- hydroxylated anatase TiO₂(001) at a terminal OH coverage of 4.7 nm⁻², Si atom (in C3H9Si; bonded to 3 C, and to O of the surface) of the adsorbed product of the step O-H* + SiMe3(NMe2) → O-SiMe3* + HNMe2, adsorbed at a surface density of 0.78 × 10¹⁴ per cm²: HSE06 ΔSCF on r2SCAN+rVV10 geometries (remark: not checked against measurements; the real surface's full reconstruction is left out; the product may have lower forms) Si 2p3/2 CLS (reference: Si bonded to N and 3 C in SiMe3(NMe2) vapor) 0.13 eV
- the gas-phase dissociation SbCl3(PH3) → SbCl2(PH3) + Cl: B2GP-PLYP-D3(BJ)//ωB97X-D3(BJ) (remark: not checked against measurements) energy required to break the bond at T = 0 K 3.35 eV
- aqueous conversion of [Zr(OH)2(H2O)6]²⁺ (dodecahedral, singlet) to [Zr(OH)2(H2O)5]²⁺ (pentagonal bipyramidal, singlet), balanced with H2O(l): LC-ωPBE-D3(BJ)/SMD//B3LYP-D4 with no outer waters (remark: not checked against measurements) standard Gibbs energy change (ΔG°, 25 °C) -12.0 kJ mol⁻¹
- bare ruthenium(0001), dicarbonyl(cyclopentadienyl)(ethyl)ruthenium adsorbed on a full inhibitor layer of butanethiol (bound by BuSH → C4H9S* + ½ H2; 5.7 per nm²), cell footprint 1.57 nm², gas pressure set to 10 Pa: transition-state theory on rev-vdW-DF2//r2SCAN+rVV10 (remark: not checked against measurements; with estimated vibrations) log₁₀ of the equilibrium fractional surface coverage of the undissociated molecule at 250 °C, reactions excluded -12.0
- monoclinic HfO₂ (P2₁/c), gold on the hafnium site, net magnetization 0 μB (q = +1), 1 μB (q = 0), metastable geometry for q = 0: DFT (r2SCAN) (remark: one charge is never the lowest (negative U); this method missed its lab check) trap level E_t − E_v (+1/0) 1.08 eV, trap depth E_c − E_t (+1/0) 3.50 eV
- helium–selenium neutral-atom pair in isolation, lowest electronic state identified: scalar-relativistic r2SCAN energy of the highest occupied orbital at an internuclear distance of 0.3 Å -8.76 eV, energy of the highest occupied orbital at an internuclear distance of 0.35 Å -8.67 eV, energy of the highest occupied orbital at an internuclear distance of 0.4 Å -8.50 eV, energy of the highest occupied orbital at an internuclear distance of 0.45 Å -8.27 eV, energy of the highest occupied orbital at an internuclear distance of 0.5 Å -8.02 eV, energy of the highest occupied orbital at an internuclear distance of 0.6 Å -7.60 eV
- C (Fd-3m), H migration by the interstitial mechanism, path: the lowest for long-range travel, charge -1: DFT (r2SCAN) (remark: this method missed its lab check) migration volume ΔV_m = ∂E_m/∂P -0.4 Å^3, lowest slope of migration energy vs. tensile biaxial strain in the (001) plane among hop orientations -28 meV/%, highest slope of migration energy vs. tensile biaxial strain in the (001) plane among hop orientations 121 meV/%, smallest signed change in migration barrier per unit tensile strain over all orientations, uniaxial stress along [110] -136 meV/%, upper limit over orientations of the slope of hopping barrier versus tensile strain, uniaxial loading along [110] 108 meV/%
- unsupported 6-cation-layer (001) slab cleaved from ferroelectric o-Hf₀.₅Zr₀.₅O₂ (Pca21), polar axis c, Hf and Zr in alternate planes, 1×2 cell, with 2 × (OH⁻ added on the positive face and H⁺ added on the negative face), doped with 1 Si for Hf per 53 Å² cell, dopants in the outermost cation layer at the polarization's negative face: r2SCAN+rVV10 (remark: not checked against measurements; includes a lasting rearrangement of the host; sensitive to the arrangement of H; the k-mesh can miss a band edge) ionization potential (IP) on the positive-polarization side 6.77 eV, IP on the negative side of the polarization 7.16 eV, E_vac − E_CBM at the positive polar face 2.64 eV, electron affinity of the negative polar surface 3.02 eV, calculated band gap (counting any surface states) 4.14 eV
- solid C8H18Cl4Si2 (SMILES CC(C)(C)[Si](Cl)(Cl)[Si](Cl)(Cl)C(C)(C)C), molecular crystal, SG P1̄, 1 f.u./primitive cell: r2SCAN-D4//rev-vdW-DF2 (remark: the same calculation in rev-vdW-DF2 missed its lab check on differences between like compounds) static sublimation energy without vibrational contributions 84.3 kJ mol⁻¹, heat of sublimation at 298 K 80.0 kJ mol⁻¹, ΔE_disp (D4 part of the static sublimation energy) 59.1 kJ mol⁻¹
- ZnTe, chlorine on the tellurium site: hybrid DFT (HSE06) (remark: spin-orbit coupling matters here, and is left out; this method missed its lab check) trap level E_t − E_v (+1/-1) 1.78 eV, trap depth E_c − E_t (+1/-1) 0.55 eV
- cluster of 6 Mn atoms on a MoS₂ monolayer, lowest-energy structure found, unreacted with the surface: HSE06+D3(BJ)//r2SCAN+rVV10 (remark: the same calculation in r2SCAN+rVV10 missed its lab check) E_b/n relative to isolated adatoms (positive = attractive) 0.64 eV, cohesive energy per atom of the adsorbed cluster, including its bonding to the surface, vs. free atoms (positive = bound) 1.56 eV
- amorphous phase of In-Ga-Zn-O with 2:1:2 cation stoichiometry, O atom (neighbours Ga at 1.83 Å (which has 4 O), Ga at 1.86 Å (3 O), Zn at 1.93 Å (4 O); 2.71 Å from the defect) at an O vacancy (charge 0; the missing O was bonded to 3 In and 1 Ga; nearest metals Ga at 1.8 Å, In at 2.0 Å, In at 2.4 Å, In at 2.5 Å and Ga at 3.5 Å), convolved with a 1 eV broadening function, energies calibrated on the observed peak of ZnO: r2SCAN with a full core hole (remark: not checked against measurements; a learned potential made the glass) X-ray absorption cross-section σ at O K-edge peak 1 of 4 0.98 Mb, O K-edge XAS peak cross-section (peak 2 of 4) 0.82 Mb, σ_peak (O K-edge XAS, peak 3 of 4) 0.62 Mb, O K-edge absorption cross section at the 4th of 4 peaks 0.53 Mb
- one molybdenum atom on an unsupported 1T-HfS₂ monolayer with two sulfur vacancies, one on each side, at the closest possible distance: rev-vdW-DF2 on r2SCAN+rVV10 geometries (remark: not checked against measurements; assumes that the spin changes freely) through-sheet diffusion barrier from where the atom lands 1.41 eV
- hydrogen–zinc neutral-atom pair in isolation, lowest state found, head-on (180° c.m. scattering), c.m. energies: scalar-relativistic MP2 (remark: not checked against measurements) distance of closest approach r_0 at E = 1 eV 1.153 Å, distance of closest approach r_0 at E = 3 eV 1.036 Å, distance of closest approach r_0 at E = 10 eV 0.846 Å, distance of closest approach r_0 at E = 30 eV 0.637 Å, distance of closest approach r_0 at E = 100 eV 0.4286 Å, distance of closest approach r_0 at E = 300 eV 0.2843 Å
- the transition state of the gas-phase protolysis SnCl4 + HCOOH → Sn(HCOO)Cl3 + HCl, singlet path: ωB97X-D3(BJ) modulus of the imaginary frequency ω‡ 68 cm^-1, q_Hirshfeld (first reactant fragment) 0.06 e
- amorphous In-Ga-Zn oxide (In:Ga:Zn = 1:2:1), Ga atom (neighbours O at 1.86, 1.94, 1.97 and 2.14 Å; H at 1.61 Å; nearest metal Ga at 2.94 Å; 1.61 Å from the defect) at an O vacancy holding one H (charge +1; as H on metal; the missing O was bonded to 3 Ga; nearest metals Ga at 1.9 Å, Ga at 2.3 Å, Ga at 2.3 Å, Zn at 2.5 Å and Ga at 3.4 Å): DFT (r2SCAN) (remark: such values missed their lab check; a learned potential made the glass; the sign means little, as η is near 1) ⁷¹Ga quadrupolar coupling constant C_Q 14.7 MHz, asymmetry parameter of the nuclear quadrupole interaction 0.99
- NiAl(110)/FE-ZrO₂(001) (Pca2_1)/NiAl(110) junction at zero bias (short circuit), 8 cation layers thick, CsCl-type NiAl strained to match the film, abrupt interfaces, single domain, polarization referenced to cubic fluorite: r2SCAN+rVV10 (remark: not checked against measurements) average out-of-plane polar cation–anion displacement in the bulk 0.29 Å
- h-BN, palladium on the boron site: hybrid DFT (HSE06) photoluminescence linewidth at 300 K for recombination of a valence-band hole with the defect in charge state -1 0.54 eV
- SiCH₃ adsorbate on W(110): optB88-vdW//rev-vdW-DF2 (remark: the same calculation in rev-vdW-DF2 missed its lab check) energy of formation from CH₄(g), SiH₄(g) and H₂(g) -1.42 eV
- interstitial lithium impurity in amorphous hydrogenated silicon-rich nitride (SiN:H, 13% H), charge state +1, averaged over cells: r2SCAN+rVV10 on r2SCAN geometries (remark: not checked against measurements; the glass is a bond-switching model) effective migration barrier over 10 Å, measured from the lowest site 1.51 eV
- BH₃ adsorbed on F-precovered Mo(110) with 7.1 F atoms per nm², simulation cell of 1.12 nm² in the surface plane: rev-vdW-DF2 (remark: the layer rearranges into a higher form than its reference, and a lower one may exist) Bader net charge Q_ads -0.64 e, work-function difference between the surface with and without the adsorbate -0.19 eV, highest adsorbate normal-mode frequency (harmonic approximation) 2220 cm^-1
- SiO₂/4H-SiC stack with (0001) and (000-1) interfaces (model 4), C atom (bonded to 1 F at 1.39 Å and 3 C at 1.63 Å; bonded to the added F; 0.9 Å into the 4H-SiC from the interface at the Si face (0001) of 4H-SiC) at a C dangling bond (backed by three C, a C on a Si site of the top layer) with added F (charge 0; 0.2 Å into the 4H-SiC from the interface at the Si face (0001) of 4H-SiC) in a stack: r2SCAN ΔSCF on HSE06 geometries (remark: atoms' shifts narrowly missed their lab check; one small model of the interface) C 1s binding energy shift with respect to the same atom without the defect 2.11 eV
- Mo2N (I41/amd), free-standing 0.75 nm thick (101) film, 12 atomic layers, both faces Mo-terminated and cut 0.94 Å above the next Mo/N layer: PBEsol on rescaled r2SCAN geometries (remark: this method missed its lab check on elements' work functions) work function Φ 4.13 eV
- Cl_O defect in a-In-Ga-O (In/Ga = 1/1), oxygen site, original nearest neighbors: Ga 1.83 Å, In 2.11 Å, In 2.16 Å: DFT (r2SCAN) (remark: a learned potential made the glass; not checked against measurements; one site in one model; in a larger cell the conduction band may take its electrons) trap depth E_c − E_t (+1/-1) -1.07 eV
- WP2 (C2/m), r2SCAN structure, axes b < c < a: DFT (PBEsol) average Fermi velocity 4.55 ×10⁵ m/s
- gas-phase dissociative ionization e⁻ + SnH3(OSiMe3) → SnH3 + OSiMe3⁺ (rearranged) + 2 e⁻: r2SCAN-D4//ωB97X-D3(BJ) (remark: not checked against measurements) thermochemical reaction threshold ΔE(0 K) 9.96 eV
- appearance of Br⁺ from gaseous AsBr₂ under electron impact (co-products: AsBr + 2 e⁻): B2GP-PLYP-D3(BJ)//ωB97X-D3(BJ) (remark: not checked against measurements) thermochemical reaction threshold ΔE(0 K) 14.24 eV
- (0001) surface of wurtzite CoO bearing 5.7 bridging OH groups per square nanometre, representing cobalt native oxide, reaction BuPO3H2 → O2P(OH)Bu* + H* (by O-H scission; BuPO3H2 = butylphosphonic acid), cell footprint 1.40 nm², gas pressure set to 10 Pa: transition-state theory on optB88-vdW//r2SCAN+rVV10 (remark: r2SCAN+rVV10 missed its lab check on sticking probabilities; an upper limit; no saddle was found; this method nearly closes the oxide's gap) base-10 logarithm of the reactive sticking coefficient, 250 °C 0.0
- InP, gallium on the phosphorus site, M_tot = 1 μ_B at q = -1, M_tot = 0 μ_B at q = -2: HISS (remark: such values missed their lab check) E_em^vert (e⁻ capture, initial q = -1) 0.14 eV, vertical electron photoionization energy of the defect in charge state -2 0.74 eV, vertical emission energy for radiative capture of a hole by the defect in charge state -2 0.99 eV, vertical photoionisation energy for hole release from charge state -1 1.59 eV
- neopentane adsorbed on α-cristobalite SiO2(101) with 4.9 single silanols per nm², coverage 0.61 per nm², intact: rev-vdW-DF2//r2SCAN+rVV10 (remark: the same calculation in r2SCAN+rVV10 missed its lab check) E_ad (negative values indicate attraction to the surface) -0.29 eV
- gaseous Mn(CO)4⁺, quintet, cation of: tetracarbonylmanganese: ωB97X-D3(BJ) (remark: a ground state's spin is unsure) Mn(center)–C(ligand) distance 2.100 Å, smallest angle between two Mn–C bonds at the same Mn atom 101 °, ∠(C–Mn–C)_max 127 °
- a-InGaZnO₄, O atom (bonded to 1 In, 1 Ga and 2 Zn; 3.28 Å from the defect) at an O vacancy (charge 0; the missing O was bonded to 1 In, 1 Ga and 1 Zn; nearest metals Ga at 1.8 Å, In at 2.1 Å, Zn at 2.4 Å, Ga at 2.8 Å and Ga at 3.2 Å): HSE06 on r2SCAN geometries (remark: such values missed their lab check; a learned potential made the glass; it may ionize in a larger cell) nuclear quadrupole coupling constant C_Q of ¹⁷O 1.76 MHz